Relaxed structures from a DFT study of Si on S's site in Ge4Se3S (P-1)

They can include metastable forms and reference structures, such as a clean host or a free molecule. Learned potentials proposed many of the starting structures, and made any amorphous part.

A periodic cell (Ge32S7Se24Si, charge -1, atomic moments summing to 0.6 μB), relaxed in r2SCAN+rVV10 with forces of up to 0.10 eV/Å left:
64
Lattice="-11.7588 0.0165 -0.0215 3.5389 -2.9523 -10.8487 -3.7098 -11.5476 0.0072" pbc="T T T"
Ge -6.939 -7.589 -9.629
Ge -11.739 -13.497 -9.544
Ge -5.887 -13.473 -9.535
Ge -9.315 -10.553 -9.474
Ge -1.097 -7.682 -9.541
Ge -4.592 -4.843 -9.522
Ge -3.434 -10.58 -9.445
Ge 1.397 -4.836 -9.4
Se -8.388 -13.824 -9.27
Se -5.951 -10.938 -9.259
Se -9.457 -8.015 -9.289
Se -1.139 -5.164 -9.261
Se -7.037 -5.144 -9.292
Se -2.481 -13.845 -9.241
Se -0.065 -10.96 -9.235
Se -3.59 -8.051 -9.237
S -8.857 -10.909 -7.105
S -2.989 -10.946 -7.077
Se -6.555 -7.978 -7.094
S -4.092 -5.157 -7.118
Se -0.666 -8.031 -7.041
S -10.068 -5.15 -7.033
Se -7.634 -2.155 -7.031
Se -1.747 -2.249 -7.044
Ge -8.833 -13.337 -6.782
Ge -6.474 -10.492 -6.772
Ge -9.907 -7.545 -6.796
Ge -2.936 -13.358 -6.739
Ge -12.36 -10.565 -6.74
Ge -4.057 -7.538 -6.743
Ge -1.7 -4.801 -6.734
Ge -7.849 -4.555 -6.046
Ge -4.387 -9.78 -4.155
Ge -10.236 -9.737 -4.186
Ge -2.08 -6.962 -4.15
Ge -7.915 -6.93 -4.165
Ge 0.381 -4.071 -4.181
Ge -5.456 -3.975 -4.17
Ge -3.081 -1.174 -4.222
Ge -8.918 -1.141 -4.208
Si -8.983 -3.592 -4.014
Se -10.161 -12.268 -3.883
Se -4.283 -12.313 -3.851
S -7.861 -9.358 -3.855
Se -11.329 -6.554 -3.881
Se -5.41 -6.509 -3.856
S -3.065 -3.597 -3.869
S -2.011 -9.361 -3.819
Se -10.775 -9.378 -1.688
Se -4.907 -9.382 -1.656
Se -8.356 -6.469 -1.684
Se -11.875 -3.64 -1.735
Se -5.984 -3.612 -1.689
Se -9.399 -0.688 -1.746
Se -3.543 -0.693 -1.704
Se -2.504 -6.457 -1.642
Ge -8.517 -3.922 -1.587
Ge -13.302 -9.711 -1.476
Ge -7.422 -9.712 -1.47
Ge -2.64 -3.908 -1.48
Ge -10.855 -6.848 -1.362
Ge -6.034 -1.09 -1.363
Ge -4.995 -6.847 -1.332
Ge -0.11 -1.148 -1.326

A periodic cell (Ge32S7Se24Si, charge +2), relaxed in r2SCAN+rVV10 with forces of up to 0.11 eV/Å left:
64
Lattice="-11.7588 0.0165 -0.0215 3.5389 -2.9523 -10.8487 -3.7098 -11.5476 0.0072" pbc="T T T"
Ge -11.878 -13.3 -9.749
Ge -5.839 -13.464 -9.508
Ge -9.339 -10.55 -9.455
Ge -0.981 -7.578 -9.472
Ge -3.414 -10.62 -9.445
Ge -7.028 -7.673 -9.392
Ge -4.557 -4.797 -9.407
Ge 1.335 -4.725 -9.411
Se -8.378 -13.838 -9.264
Se -2.551 -13.736 -9.227
Se -5.937 -10.927 -9.204
Se -0.109 -10.851 -9.226
Se -3.502 -8.045 -9.187
Se -7.067 -5.143 -9.156
Se -1.193 -5.052 -9.231
Se -9.501 -8.024 -9.135
S -8.836 -10.957 -7.091
S -3.011 -10.847 -7.051
Se -7.537 -2.254 -7.097
Se -0.706 -7.808 -6.961
S -4.036 -5.167 -6.965
S -9.972 -5.035 -7.036
Se -1.732 -2.192 -6.994
Se -6.537 -8.005 -6.942
Ge -8.705 -13.352 -6.786
Ge -2.926 -13.25 -6.708
Ge -6.465 -10.581 -6.716
Ge -0.639 -10.418 -6.695
Ge -7.588 -4.777 -6.72
Ge -1.577 -4.761 -6.704
Ge -4.048 -7.587 -6.59
Ge -9.958 -7.435 -6.619
Ge -12.309 -12.698 -5.013
Ge -5.189 -4.199 -4.754
Ge -10.222 -9.532 -4.163
Ge -3.083 -1.222 -4.214
Se -10.074 -12.048 -4.053
Ge -4.334 -9.806 -4.128
Ge -1.942 -6.975 -4.113
Ge -7.888 -6.817 -4.019
S -1.922 -9.445 -3.852
Ge -11.197 -3.867 -3.853
S -2.993 -3.658 -3.866
Se -4.28 -12.345 -3.801
S -7.86 -9.222 -3.777
Se -5.345 -6.579 -3.85
Se -11.187 -6.431 -3.753
Si -8.904 -2.796 -3.214
Se -6.776 -3.468 -2.315
Se -9.468 -1.016 -1.664
Se -3.66 -0.771 -1.722
Ge -13.269 -9.879 -1.566
Se -10.796 -9.416 -1.649
Se -4.883 -9.386 -1.616
Se -2.423 -6.562 -1.619
Ge -6.233 -0.991 -1.579
Se -8.356 -6.605 -1.466
Ge -2.805 -4.024 -1.481
Se -12.059 -3.595 -1.481
Ge -7.435 -9.773 -1.407
Ge -4.913 -6.863 -1.308
Ge -0.257 -1.104 -1.284
Ge -10.877 -6.899 -1.232
Ge -8.443 -4.322 -0.473

A periodic cell (Ge72S17Se54Si, charge -1, atomic moments summing to 0.6 μB), relaxed in r2SCAN+rVV10:
144
Lattice="7.2487 8.5952 -10.8559 7.1351 8.7137 10.8612 10.3895 -8.62 10.8881" pbc="T T T"
S 5.398 6.397 -6.947
Ge 7.606 7.03 -5.961
Ge 7.551 4.644 -4.1
Ge 10.02 7.592 -4.129
Se 10.065 5.052 -3.833
S 12.413 7.979 -3.818
Se 9.48 7.952 -1.663
Se 4.708 2.169 -1.649
Se 10.573 2.184 -1.632
Se 7.11 5.101 -1.622
Se 12.981 5.092 -1.618
Se 11.918 10.852 -1.643
Ge 6.946 7.641 -1.529
Ge 2.184 1.836 -1.425
Ge 13.929 1.843 -1.405
Ge 8.041 1.869 -1.432
Ge 12.828 7.631 -1.444
Ge 9.408 10.485 -1.356
Ge 11.786 13.389 -1.426
Ge 4.614 4.705 -1.332
Ge 10.479 4.714 -1.329
Ge 15.648 12.697 1.304
Ge 6.046 1.046 1.36
Ge 11.945 1.038 1.383
Ge 17.848 0.997 1.403
Ge 10.874 6.821 1.376
Ge 16.756 6.819 1.393
Ge 13.299 9.725 1.447
Ge 8.516 3.907 1.458
Ge 14.394 3.912 1.468
Se 3.539 0.698 1.616
Se 9.436 0.673 1.642
Se 5.987 3.587 1.645
Se 8.371 6.445 1.645
Se 10.774 9.359 1.648
Se 16.657 9.353 1.641
Se 13.134 12.264 1.627
Se 15.556 15.151 1.627
Se 15.338 0.657 1.668
Se 11.861 3.579 1.678
Se 17.737 3.556 1.674
Se 14.238 6.453 1.652
S 4.132 -2.209 3.77
S 10.016 -2.225 3.83
S 8.941 3.543 3.822
S 14.824 3.541 3.83
S 3.073 3.572 3.786
Se 5.397 6.499 3.843
S 7.851 9.323 3.784
S 13.739 9.34 3.802
Se 16.052 12.28 3.822
Se 6.467 0.705 3.853
Se 12.357 0.708 3.875
Se 18.224 0.799 3.92
Se 11.277 6.49 3.871
Se 17.144 6.49 3.888
Se 10.177 12.244 3.853
Ge 6.49 -1.859 4.125
Ge 3.104 1.135 4.102
Ge 8.99 1.108 4.128
Ge 5.443 3.947 4.123
Ge 7.915 6.904 4.123
Ge 13.807 6.914 4.134
Ge 10.229 9.7 4.125
Ge 16.133 9.748 4.124
Ge 12.706 12.698 4.12
Ge 12.421 -1.842 4.197
Ge 14.891 1.113 4.153
Ge 11.322 3.935 4.158
Ge 17.21 3.903 4.202
Ge 6.183 -3.963 6.743
Ge 8.635 -0.997 6.733
Ge 5.117 1.816 6.716
Ge 10.988 1.799 6.737
Ge 7.594 4.766 6.706
Ge 13.468 4.768 6.729
Ge 9.905 7.578 6.729
Ge 12.374 10.529 6.717
Ge 18.255 10.544 6.742
Ge 12.035 -3.998 6.78
Ge 14.508 -1.112 6.762
Ge 16.917 1.848 6.75
Ge 19.354 4.789 6.763
Ge 15.77 7.607 6.755
Si 16.893 -0.604 6.942
Se 8.697 -3.552 7.032
Se 7.639 2.213 7.007
Se 13.519 2.206 7.009
Se 19.409 2.25 7.037
Se 12.432 7.983 7.019
Se 18.302 8 7.038
Se 14.545 -3.611 7.055
S 11.008 -0.623 7.075
S 9.967 5.155 7.065
S 15.834 5.19 7.085
S 21.73 5.155 7.102
S 14.756 10.924 7.051
S 20.636 10.92 7.088
Se 9.205 -6.434 9.245
Se 8.11 -0.655 9.221
Se 13.973 -0.669 9.209
Se 10.547 2.25 9.227
Se 16.421 2.279 9.222
Se 7.066 5.091 9.193
Se 12.928 5.108 9.215
Se 18.801 5.128 9.245
Se 9.493 8.015 9.221
Se 15.336 8.047 9.245
Se 11.598 -3.525 9.261
Se 21.223 8.02 9.279
Ge 11.446 -0.976 9.443
Ge 10.4 4.787 9.439
Ge 9.097 -3.899 9.536
Ge 8.04 1.887 9.518
Ge 13.918 1.877 9.493
Ge 16.261 4.812 9.45
Ge 12.834 7.646 9.526
Ge 18.715 7.659 9.54
Ge 7.011 7.607 9.591
Ge 15.376 -1.79 12.225
Ge 14.286 3.999 12.223
Ge 20.166 3.998 12.248
Ge 10.755 6.856 12.237
Ge 12.998 -4.69 12.309
Ge 11.929 1.092 12.293
Ge 17.808 1.075 12.297
Ge 16.731 6.838 12.332
Ge 22.673 6.829 12.424
Se 12.856 -2.142 12.503
Se 15.283 0.747 12.508
Se 11.782 3.63 12.482
Se 17.653 3.623 12.507
Se 14.2 6.53 12.508
Se 20.1 6.523 12.56
S 12.367 0.731 14.662
Se 14.691 3.652 14.724
Ge 12.416 -1.7 14.996
Ge 14.749 1.099 14.996
Ge 11.312 4.094 14.964
Ge 17.217 4.065 14.998
Ge 14.432 -1.009 17.646
Ge 16.869 1.909 17.625
Se 16.945 -0.626 17.939
S 19.248 2.301 17.96

A periodic cell (Ge72S17Se54Si, charge +1, atomic moments summing to 0.6 μB), relaxed in r2SCAN+rVV10:
144
Lattice="7.2487 8.5952 -10.8559 7.1351 8.7137 10.8612 10.3895 -8.62 10.8881" pbc="T T T"
S 5.661 6.263 -7.014
Se 7.866 9.268 -6.972
Ge 8.081 6.733 -6.731
Ge 7.601 4.623 -4.089
Ge 10.098 7.547 -4.131
Se 4.213 4.849 -3.955
Se 10.131 4.999 -3.831
S 12.473 7.948 -3.792
Se 4.7 2.184 -1.655
Se 9.584 7.898 -1.654
Se 10.607 2.148 -1.628
Se 7.168 4.989 -1.585
Se 13.062 5.044 -1.607
Se 11.891 10.834 -1.63
Ge 2.174 1.845 -1.445
Ge 13.952 1.824 -1.408
Ge 8.068 1.852 -1.419
Ge 4.631 4.725 -1.382
Ge 12.941 7.581 -1.424
Ge 9.392 10.442 -1.351
Ge 11.755 13.373 -1.445
Ge 10.549 4.676 -1.327
Ge 7.138 7.463 -1.296
Ge 11.931 1.042 1.34
Ge 17.848 1.005 1.411
Ge 6.07 1.053 1.353
Ge 10.898 6.792 1.372
Ge 16.775 6.794 1.372
Ge 13.31 9.648 1.418
Ge 15.694 12.558 1.359
Ge 8.524 3.894 1.462
Ge 14.391 3.89 1.457
Se 3.564 0.676 1.639
Se 9.43 0.676 1.64
Se 14.264 6.427 1.635
Se 10.783 9.328 1.645
Se 13.178 12.195 1.624
Se 15.588 15.103 1.65
Se 15.325 0.657 1.695
Se 17.752 3.536 1.685
Se 5.986 3.588 1.654
Se 11.861 3.574 1.664
Se 8.396 6.428 1.661
Se 16.665 9.33 1.659
S 4.151 -2.227 3.806
S 9.984 -2.232 3.824
S 8.949 3.542 3.825
S 3.066 3.554 3.795
S 14.813 3.555 3.833
Se 5.405 6.486 3.832
S 7.861 9.307 3.785
S 13.747 9.299 3.791
Se 10.225 12.216 3.822
Se 6.48 0.712 3.854
Se 12.334 0.728 3.857
Se 11.299 6.473 3.868
Se 17.17 6.458 3.866
Se 16.08 12.236 3.857
Ge 6.541 -1.835 4.141
Ge 3.146 1.136 4.132
Ge 9.002 1.119 4.136
Ge 5.452 3.937 4.135
Ge 7.92 6.89 4.144
Ge 13.824 6.876 4.13
Ge 10.239 9.662 4.13
Ge 16.129 9.676 4.141
Ge 12.754 12.463 4.115
Ge 12.372 -1.795 4.188
Ge 14.842 1.146 4.177
Ge 11.332 3.927 4.156
Ge 17.21 3.903 4.192
Ge 14.834 -1.532 5.842
Ge 12.065 -4.056 6.697
Ge 8.711 -1.038 6.701
Ge 5.105 1.785 6.741
Ge 11.008 1.83 6.725
Ge 7.576 4.757 6.738
Ge 13.452 4.793 6.745
Ge 12.395 10.507 6.713
Ge 18.277 10.506 6.744
Ge 6.225 -4.002 6.75
Ge 19.306 4.699 6.772
Ge 21.643 7.525 6.779
Ge 9.909 7.562 6.75
Ge 15.779 7.599 6.76
Ge 16.709 1.874 6.854
Se 8.757 -3.587 7.014
S 11.115 -0.63 6.955
Se 7.621 2.2 7.011
Se 13.516 2.241 7.044
Se 12.441 7.958 7.018
Se 18.318 7.962 7.024
Se 19.285 2.138 7.065
S 9.962 5.138 7.065
S 21.699 5.092 7.086
S 15.832 5.196 7.09
S 14.773 10.918 7.06
S 20.66 10.883 7.083
Si 16.307 -0.505 7.519
Se 14.357 -0.588 9.011
Se 9.234 -6.44 9.246
Se 11.699 -3.521 9.184
Ge 11.704 -0.988 9.229
Se 8.237 -0.686 9.198
Se 10.549 2.237 9.223
Se 7.043 5.099 9.22
Se 12.927 5.114 9.236
Se 9.463 8.016 9.245
Se 16.375 2.406 9.301
Se 18.797 5.107 9.253
Se 15.349 8.04 9.254
Se 21.238 7.993 9.275
Ge 10.398 4.775 9.428
Ge 9.167 -3.892 9.516
Ge 8.063 1.849 9.501
Ge 16.245 4.922 9.467
Ge 6.956 7.635 9.506
Ge 12.842 7.648 9.523
Ge 18.726 7.636 9.522
Ge 13.935 1.876 9.551
Ge 15.408 -1.788 12.212
Ge 14.291 3.99 12.225
Ge 20.182 3.964 12.22
Ge 13.025 -4.72 12.315
Ge 11.946 1.057 12.308
Ge 17.818 1.052 12.302
Ge 10.875 6.853 12.294
Ge 16.712 6.851 12.31
Ge 22.576 6.867 12.313
Se 12.895 -2.171 12.464
Se 15.291 0.738 12.517
Se 11.794 3.603 12.496
Se 17.682 3.601 12.508
Se 14.184 6.527 12.517
Se 20.093 6.508 12.582
S 12.381 0.697 14.676
Se 14.707 3.637 14.722
Ge 12.451 -1.73 14.968
Ge 14.763 1.078 15.008
Ge 11.359 4.053 14.982
Ge 17.222 4.052 14.997
Ge 16.858 1.897 17.62
Se 16.927 -0.654 17.902
S 19.247 2.264 17.926

A periodic cell (Ge72S17Se54Si, charge -2), relaxed in r2SCAN+rVV10:
144
Lattice="7.2487 8.5952 -10.8559 7.1351 8.7137 10.8612 10.3895 -8.62 10.8881" pbc="T T T"
Ge 10.336 9.761 -6.736
Ge 7.623 7.025 -5.928
Ge 13.419 4.641 -4.112
Ge 9.95 7.624 -4.056
Ge 12.336 10.421 -4.121
Ge 7.519 4.698 -4.036
Se 10.039 5.083 -3.812
S 12.376 8 -3.813
Se 4.696 2.167 -1.631
Se 10.554 2.193 -1.624
Se 7.117 5.062 -1.571
Se 12.971 5.1 -1.618
Se 9.508 7.957 -1.588
Se 11.92 10.865 -1.619
Ge 6.972 7.621 -1.545
Ge 2.173 1.834 -1.424
Ge 13.921 1.847 -1.412
Ge 8.021 1.875 -1.445
Ge 12.809 7.65 -1.44
Ge 9.4 10.501 -1.353
Ge 11.779 13.407 -1.425
Ge 4.595 4.709 -1.346
Ge 10.47 4.722 -1.317
Ge 15.636 12.705 1.304
Ge 11.95 1.037 1.389
Ge 17.846 1.006 1.416
Ge 6.036 1.056 1.359
Ge 10.862 6.83 1.369
Ge 16.757 6.822 1.391
Ge 13.293 9.728 1.448
Ge 8.505 3.918 1.455
Ge 14.402 3.909 1.476
Se 3.524 0.719 1.623
Se 9.437 0.68 1.648
Se 5.976 3.595 1.643
Se 17.729 3.571 1.645
Se 8.357 6.458 1.649
Se 10.767 9.368 1.643
Se 16.644 9.361 1.637
Se 13.12 12.268 1.636
Se 15.534 15.165 1.613
Se 15.337 0.656 1.684
Se 11.867 3.579 1.673
Se 14.235 6.455 1.653
S 4.116 -2.203 3.769
S 10.011 -2.222 3.826
S 8.939 3.55 3.822
S 14.836 3.541 3.84
S 3.066 3.602 3.783
Se 5.38 6.514 3.823
S 7.836 9.332 3.779
S 13.744 9.354 3.807
Se 16.041 12.299 3.821
S 15.764 -2.222 3.93
Se 6.459 0.714 3.855
Se 12.359 0.702 3.883
Se 18.216 0.827 3.921
Se 11.274 6.491 3.87
Se 17.144 6.486 3.884
Se 10.157 12.253 3.85
Ge 6.481 -1.85 4.113
Ge 8.984 1.116 4.135
Ge 5.439 3.969 4.124
Ge 7.895 6.916 4.132
Ge 13.806 6.928 4.137
Ge 10.216 9.714 4.125
Ge 16.139 9.768 4.126
Ge 12.689 12.721 4.134
Ge 18.548 12.702 4.113
Ge 12.442 -1.852 4.18
Ge 14.89 1.117 4.174
Ge 11.324 3.939 4.158
Ge 17.231 3.879 4.196
Ge 8.623 -0.986 6.747
Ge 14.49 -1.045 6.698
Ge 10.984 1.795 6.737
Ge 16.874 1.833 6.708
Ge 7.579 4.771 6.708
Ge 13.46 4.761 6.73
Ge 9.896 7.581 6.717
Ge 18.234 10.55 6.75
Ge 12.348 10.556 6.727
Ge 12.072 -3.996 6.765
Ge 19.354 4.757 6.757
Ge 15.758 7.598 6.752
Se 14.569 -3.611 7.047
Se 8.688 -3.546 7.028
Si 16.896 -0.615 6.97
Se 7.625 2.222 7.005
Se 13.517 2.204 7.018
Se 19.42 2.234 7.039
Se 12.419 7.996 7.007
Se 18.293 8.003 7.03
S 14.726 10.947 7.046
S 10.996 -0.621 7.079
S 9.958 5.158 7.057
S 15.829 5.187 7.078
S 21.735 5.156 7.093
S 20.621 10.928 7.081
Se 9.195 -6.431 9.245
Se 11.608 -3.525 9.249
Se 13.967 -0.664 9.204
Se 8.088 -0.647 9.232
Se 10.548 2.251 9.231
Se 16.419 2.272 9.209
Se 7.057 5.097 9.199
Se 12.918 5.111 9.22
Se 18.796 5.122 9.24
Se 9.493 8.013 9.214
Se 15.332 8.05 9.244
Se 21.22 8.022 9.259
Ge 11.457 -0.97 9.449
Ge 10.391 4.792 9.436
Ge 16.257 4.799 9.444
Ge 9.107 -3.896 9.534
Ge 8.034 1.892 9.52
Ge 13.927 1.861 9.518
Ge 12.825 7.648 9.516
Ge 18.712 7.649 9.536
Ge 7.012 7.606 9.609
Ge 15.365 -1.766 12.179
Ge 14.276 4.006 12.215
Ge 20.153 4.005 12.235
Ge 10.738 6.872 12.237
Ge 12.987 -4.672 12.298
Ge 11.917 1.1 12.293
Ge 17.801 1.078 12.274
Ge 16.727 6.84 12.327
Ge 22.665 6.823 12.422
Se 12.845 -2.126 12.497
Se 15.275 0.764 12.485
Se 11.765 3.643 12.479
Se 17.639 3.629 12.5
Se 14.195 6.534 12.493
Se 20.089 6.525 12.514
S 12.363 0.741 14.665
Se 14.682 3.658 14.72
Ge 12.408 -1.69 14.991
Ge 14.748 1.107 14.982
Ge 17.211 4.076 14.995
Ge 14.429 -1.017 17.626
Ge 16.867 1.91 17.623
Se 16.94 -0.625 17.938
S 19.247 2.295 17.957

A periodic cell (Ge72S17Se54Si), relaxed in r2SCAN+rVV10:
144
Lattice="7.2487 8.5952 -10.8559 7.1351 8.7137 10.8612 10.3895 -8.62 10.8881" pbc="T T T"
S 5.648 6.265 -7.031
Se 7.853 9.264 -6.961
Ge 8.066 6.712 -6.745
Ge 10.064 7.578 -4.068
Ge 7.575 4.665 -4.035
Se 4.232 4.869 -3.951
Se 10.12 5.024 -3.823
S 12.462 7.957 -3.791
Se 4.705 2.169 -1.638
Se 10.595 2.154 -1.613
Se 7.168 4.995 -1.553
Se 13.054 5.052 -1.61
Se 9.589 7.902 -1.602
Se 11.91 10.834 -1.622
Ge 2.183 1.837 -1.434
Ge 13.952 1.827 -1.409
Ge 8.058 1.85 -1.417
Ge 4.628 4.725 -1.398
Ge 12.937 7.595 -1.423
Ge 9.404 10.444 -1.359
Ge 11.762 13.374 -1.438
Ge 10.537 4.684 -1.321
Ge 7.091 7.507 -1.267
Ge 11.936 1.029 1.36
Ge 17.84 1.005 1.42
Ge 6.067 1.052 1.357
Ge 10.886 6.796 1.372
Ge 16.773 6.795 1.375
Ge 13.311 9.643 1.434
Ge 15.678 12.559 1.361
Ge 8.523 3.895 1.463
Ge 14.404 3.89 1.461
Se 3.556 0.685 1.637
Se 9.428 0.672 1.645
Se 14.259 6.432 1.639
Se 10.785 9.33 1.649
Se 13.161 12.192 1.63
Se 15.577 15.103 1.627
Se 15.317 0.649 1.698
Se 17.747 3.538 1.672
Se 5.986 3.584 1.657
Se 11.875 3.566 1.662
Se 8.382 6.433 1.678
Se 16.663 9.335 1.656
S 4.132 -2.224 3.805
S 9.906 -2.23 3.81
S 8.95 3.536 3.831
S 14.825 3.549 3.833
S 3.06 3.557 3.797
S 7.856 9.307 3.803
S 13.758 9.293 3.807
Se 10.206 12.223 3.827
Se 6.475 0.704 3.862
Se 12.33 0.704 3.872
Se 5.406 6.485 3.875
Se 11.301 6.467 3.872
Se 17.174 6.464 3.866
Se 16.067 12.246 3.865
Ge 6.53 -1.846 4.126
Ge 3.135 1.136 4.139
Ge 9.003 1.108 4.137
Ge 5.447 3.932 4.142
Ge 13.83 6.869 4.138
Ge 10.235 9.672 4.136
Ge 16.137 9.682 4.15
Ge 12.741 12.488 4.128
Ge 12.345 -1.841 4.203
Ge 14.835 1.127 4.183
Ge 11.337 3.917 4.153
Ge 17.22 3.897 4.19
Ge 7.922 6.892 4.165
Ge 14.811 -1.434 5.848
Ge 12.094 -4.063 6.698
Ge 8.698 -1.029 6.712
Ge 5.11 1.791 6.745
Ge 11.028 1.816 6.715
Ge 7.58 4.76 6.741
Ge 13.457 4.782 6.744
Ge 9.918 7.558 6.75
Ge 12.386 10.527 6.73
Ge 6.213 -3.993 6.751
Ge 16.729 1.867 6.799
Ge 19.316 4.697 6.776
Ge 15.779 7.603 6.761
Ge 18.268 10.519 6.758
Se 8.747 -3.581 7.01
S 11.11 -0.642 6.962
Se 19.324 2.147 7.049
Se 7.634 2.207 7.014
Se 13.536 2.232 7.033
Se 12.443 7.968 7.029
Se 18.32 7.973 7.03
S 9.968 5.131 7.073
S 21.711 5.102 7.091
S 15.833 5.203 7.089
S 14.766 10.939 7.07
S 20.657 10.893 7.083
Si 16.421 -0.53 7.456
Se 14.416 -0.607 8.965
Se 11.71 -3.527 9.19
Ge 11.776 -0.994 9.226
Se 8.233 -0.676 9.213
Se 10.561 2.222 9.214
Se 7.046 5.101 9.23
Se 12.929 5.099 9.235
Se 9.469 8.006 9.244
Se 9.231 -6.431 9.254
Se 16.41 2.376 9.275
Se 18.799 5.108 9.26
Se 15.34 8.033 9.25
Se 21.235 7.992 9.257
Ge 10.402 4.765 9.44
Ge 9.173 -3.883 9.512
Ge 13.976 1.835 9.538
Ge 8.069 1.853 9.506
Ge 16.253 4.887 9.466
Ge 6.96 7.637 9.518
Ge 12.834 7.641 9.53
Ge 18.724 7.636 9.532
Ge 15.422 -1.816 12.234
Ge 14.272 3.988 12.214
Ge 20.166 3.977 12.217
Ge 13.02 -4.714 12.309
Ge 11.945 1.061 12.302
Ge 17.836 1.052 12.302
Ge 16.687 6.837 12.309
Ge 10.863 6.859 12.292
Ge 22.565 6.853 12.306
Se 12.886 -2.164 12.462
Se 15.31 0.718 12.496
Se 11.768 3.609 12.501
Se 17.667 3.611 12.514
Se 14.155 6.522 12.492
Se 20.082 6.513 12.554
S 12.389 0.693 14.669
Se 14.688 3.622 14.714
Ge 12.456 -1.733 14.963
Ge 14.773 1.071 14.984
Ge 11.344 4.062 14.995
Ge 17.197 4.072 14.994
Ge 14.41 -1.066 17.619
Ge 16.868 1.903 17.624
Se 16.939 -0.645 17.91
S 19.259 2.251 17.937

A periodic cell (Ge72S17Se54Si, charge +2), relaxed in r2SCAN+rVV10:
144
Lattice="7.2487 8.5952 -10.8559 7.1351 8.7137 10.8612 10.3895 -8.62 10.8881" pbc="T T T"
S 5.56 6.303 -7.033
Se 7.817 9.282 -6.94
Ge 7.973 6.758 -6.757
Ge 7.782 4.457 -4.679
Ge 13.414 4.623 -4.104
Ge 12.337 10.424 -4.094
Ge 9.99 7.601 -4.021
Se 10.152 5.032 -3.89
S 12.377 7.995 -3.766
Se 8.98 10.724 -3.763
Se 6.855 5.723 -2.184
Se 4.731 2.254 -1.689
Se 10.595 2.144 -1.638
Se 12.966 5.075 -1.601
Se 11.956 10.887 -1.6
Ge 2.189 1.874 -1.457
Ge 8.055 1.908 -1.482
Ge 4.488 4.828 -1.524
Se 9.66 7.959 -1.47
Ge 13.925 1.845 -1.404
Ge 10.458 4.67 -1.38
Ge 12.893 7.623 -1.396
Ge 11.764 13.423 -1.436
Ge 9.479 10.495 -1.266
Ge 7.359 7.617 -0.436
Ge 6.022 1.076 1.337
Ge 11.893 1.054 1.346
Ge 10.967 6.835 1.348
Ge 15.614 12.608 1.338
Ge 17.799 1.019 1.428
Ge 8.499 3.82 1.424
Ge 14.367 3.893 1.449
Ge 16.745 6.806 1.373
Ge 13.305 9.663 1.433
Se 3.514 0.7 1.631
Se 9.374 0.726 1.628
Se 5.96 3.632 1.574
Se 11.829 3.589 1.636
Se 8.42 6.412 1.647
Se 14.233 6.436 1.639
Se 13.125 12.22 1.623
Se 15.525 15.123 1.64
Se 15.27 0.678 1.681
Se 17.725 3.553 1.695
Se 10.778 9.348 1.67
Se 16.64 9.344 1.672
S 4.086 -2.187 3.824
S 9.851 -2.175 3.808
Se 6.423 0.758 3.849
S 3.064 3.556 3.799
S 8.916 3.577 3.794
S 14.786 3.555 3.826
S 13.73 9.299 3.809
Se 10.172 12.237 3.813
Se 12.282 0.723 3.86
Se 11.256 6.475 3.85
Se 17.146 6.454 3.869
S 7.83 9.351 3.851
Se 16.085 12.207 3.876
Ge 6.483 -1.788 4.147
Ge 3.125 1.135 4.128
Ge 8.952 1.149 4.134
Ge 5.456 3.935 4.087
Ge 11.311 3.926 4.128
Ge 13.784 6.87 4.135
Ge 12.683 12.521 4.097
Ge 12.269 -1.816 4.166
Ge 14.798 1.123 4.174
Ge 17.176 3.9 4.191
Ge 7.843 6.961 4.211
Ge 16.11 9.616 4.167
Ge 10.238 9.693 4.16
Ge 14.697 -1.467 5.848
Ge 11.926 -4.054 6.691
Ge 8.686 -1.008 6.73
Ge 11.028 1.815 6.738
Ge 7.581 4.769 6.746
Ge 12.372 10.525 6.692
Ge 18.258 10.505 6.736
Ge 19.302 4.688 6.784
Ge 13.443 4.765 6.754
Ge 21.614 7.539 6.774
Ge 9.896 7.559 6.763
Ge 15.769 7.579 6.752
Se 14.433 -3.766 6.853
Se 8.69 -3.558 7.036
S 11.108 -0.643 6.988
Ge 16.876 1.554 7.026
Se 7.622 2.222 7.01
Se 13.543 2.218 7.036
Se 12.415 7.976 7.021
Se 18.3 7.955 7.027
S 14.778 10.879 6.996
S 9.964 5.136 7.081
S 21.692 5.11 7.09
S 15.826 5.165 7.093
S 20.632 10.909 7.081
Si 16.285 -0.911 7.651
Se 14.38 -0.634 9.127
Se 11.653 -3.531 9.208
Se 8.192 -0.664 9.225
Se 10.565 2.232 9.233
Se 7.045 5.133 9.228
Se 12.927 5.119 9.248
Se 9.461 8.039 9.242
Se 15.31 8.084 9.242
Se 9.208 -6.432 9.272
Ge 11.695 -1.008 9.27
Se 18.793 5.104 9.261
Se 21.214 8.013 9.267
Se 16.424 2.33 9.379
Ge 10.403 4.772 9.448
Ge 9.117 -3.892 9.54
Ge 8.066 1.869 9.503
Ge 13.967 1.857 9.536
Ge 16.257 4.866 9.46
Ge 18.706 7.637 9.535
Ge 6.948 7.67 9.505
Ge 12.804 7.668 9.524
Ge 14.211 4.039 12.211
Ge 20.131 4.005 12.198
Ge 13.001 -4.715 12.323
Ge 15.355 -1.726 12.275
Ge 11.915 1.082 12.319
Ge 10.829 6.868 12.307
Ge 16.608 6.889 12.296
Ge 22.495 6.889 12.279
Ge 17.75 1.153 12.414
Se 12.861 -2.148 12.469
Se 11.719 3.629 12.517
Se 17.622 3.665 12.534
Se 20.012 6.534 12.527
Se 14.087 6.572 12.504
Se 15.247 0.799 12.57
S 12.334 0.717 14.694
Se 14.623 3.684 14.722
Se 15.751 -2.107 14.756
Ge 12.423 -1.713 14.985
Ge 11.372 4.104 15.014
Ge 17.12 4.133 15.033
Ge 14.703 1.138 15.066
Ge 16.819 1.914 17.636
Se 16.899 -0.633 17.897
S 19.205 2.266 17.923
